compound  system  theory  remark  combined adsorption energy E_ads of both molecules in the pre-reaction complex (negative if favourable) [eV]
α-cristobalite SiO2(101) with 4.9 NH2 per nm²  etch step (*O)3SiF + HF(g) + H2O(g) → (*O)2SiF2 + *OH + H2O(g) (HF breaking the Si-O back bond, with H2O as the proton's relay), 1.63 nm² cell  rev-vdW-DF2//r2SCAN+rVV10  not checked against measurements; a proton is already shared or passed in the adsorbed state; other bonds change too; the surface is metastable, as it has a lower form  -1.18